Computed values

Q: What does DFT-r2SCAN give for TaCoGa [P-62m]?
A: The Dsw is 323 meV Å² and the exchange stiffness is 3.1 pJ/m.

Q: What does DFT-r2SCAN give for La2WO6 [Pmn21]?
A: The electron effective mass including polaronic renormalisation is 4.4 m0.

Q: What does DFT-HSE06 give for the point defect H(i) in GaSb?
A: The (+1/-1) charge transition level above the VBM is 0.51 eV and the (+1/-1) charge transition level below the CBM is 0.36 eV.

Task: estimate the r²SCAN+rVV10 result for Sr8CuN2 [C2/m].
Answer: magnetization M 0.00 Bohr magnetons per atom

Q: What does HSE06 + SOC give for electrons in Ba3AlSb3 [Cmce]?
A: The Seebeck coefficient S at T = 600 K and doping concentration 1e+21 cm⁻³ is -60 μV K⁻¹.

Q: What does DFT-r2SCAN give for K3CeCd2O6 [C2/m]?
A: The cerium site moment is -0.03 μB and the cadmium site moment is 0.05 μB.

Task: estimate the HSE06 + SOC result for hole-type charge carriers in CuGaTe2 [P3m1].
Answer: Seebeck coefficient S at T = 300 K and doping concentration 1e+18 cm⁻³ -23 μV K⁻¹, Seebeck coefficient S at T = 300 K and doping concentration 1e+19 cm⁻³ -7 μV K⁻¹, Seebeck coefficient S at T = 300 K and doping concentration 1e+20 cm⁻³ 66 μV K⁻¹ and Seebeck coefficient S at T = 300 K and doping concentration 1e+21 cm⁻³ 22 μV K⁻¹

Q: What does DFT-r2SCAN give for MoRh4Pt3 [I4/mmm]?
A: The molybdenum electric field gradient (Vzz) is -0.15 ×10²¹ V/m², the size of the Mo NMR quadrupolar coupling CQ is 0.082 MHz, the highest zero-field quadrupole resonance frequency of the Mo nuclei is 0.025 MHz and the asymmetry parameter of the electric field gradient at Rh is 0.36.